At the GGA-PBEsol level, PdNi3Ge2Si2 (space group Pm) shows a mean distance from the Pd site to its 10 nearest neighbours of 2.604 Å.
At the GGA-PBE level, CoPdGeSi (space group Pm, monoclinic) shows a mean distance from the Pd site to its 10 nearest neighbours of 2.641 Å.
According to GGA-PBE, Pd₂Pt₂GeSi₃ (space group Pm, monoclinic) has a mean distance from the Pd site to its 10 nearest neighbours of 2.712 Å.
According to GGA-PBE, IrPd₃Si₄ (space group Pm, monoclinic) has a mean distance from the Pd site to its 10 nearest neighbours of 2.683 Å.